Simulation summary

We ran r2SCAN on Mg(OH)F in Pnma and found that its Mg rms displacement from equilibrium along a, ⟨u_a²⟩^(1/2), at 298 K is 0.075 Å, its Mg rms displacement from equilibrium along b, ⟨u_b²⟩^(1/2), at 298 K is 0.073 Å, its rms displacement of Mg along c at 298 K is 0.088 Å, its O rms displacement from equilibrium along a, ⟨u_a²⟩^(1/2), at 298 K is 0.084 Å, its O rms displacement from equilibrium along b, ⟨u_b²⟩^(1/2), at 298 K is 0.082 Å and its rms displacement of O along c at 298 K is 0.083 Å. We ran r2SCAN on K2TiSi3O9 in P63/m and found that its low-frequency dielectric constant is 10.3.